Ag2AlBS4 (space group I-4), Ni atom occupying an Al lattice site (NiAl)
functional: r2SCAN with HSE06 band edges
(0/+) thermodynamic transition level above the valence band edge: 0.41 eV
(0/+) thermodynamic transition level below the conduction band edge: 2.82 eV
(−/0) thermodynamic transition level above the valence band edge: 1.16 eV
(−/0) thermodynamic transition level below the conduction band edge: 2.07 eV
(2−/−) thermodynamic transition level above the valence band edge: 2.62 eV
(2−/−) thermodynamic transition level below the conduction band edge: 0.60 eV

AgCuCdSiS4 (space group I-4), N atom occupying a S lattice site (NS)
functional: HSE06
remark: further charges may be stable
(−/0) thermodynamic transition level above the valence band edge: 0.69 eV
(−/0) thermodynamic transition level below the conduction band edge: 1.43 eV

Al4B6O15 (space group R3), B on Al's site, site 3a at 0 0 0, in the growth that favours it most
functional: r2SCAN with HSE06 band edges
defect formation energy E^f for a mid-gap Fermi level: 2.31 eV

Sn2Te5 (space group C2/m), (001) face, terminated by half a plane of Te, with Te and Sn beneath
functional: r2SCAN+rVV10
mean of the two principal surface stresses (tension positive): 0.2 N/m

MgMnIn4Se8 (space group R3m), (10-11) surface, ending in In over Mg
functional: r2SCAN+rVV10
work function: 4.92 eV

tetragonal iron disilicide, (100) face, terminated by half a plane of Si, with Fe beneath
functional: r2SCAN
mean of the two principal surface stresses (tension positive): 1.2 N/m

chromium titanium aluminium carbide (space group P6_3/mmc), (10-12) face, Cr-terminated, with half a plane of Al2C2, Cr, C and 2 Ti beneath
functional: r2SCAN
site-projected magnetic moment of the outermost Cr atoms: 2.25 μ_B

ordered Mg0.2Cd0.8Te (space group R3m), Mg antisite on the Cd site (MgCd), Wyckoff position 3a at (0, 0, 0.6), chemical potentials most favourable to the defect
functional: r2SCAN+rVV10 with HSE06 band edges
defect formation energy of the 0 charge state for EF at the valence band edge: 0.00 eV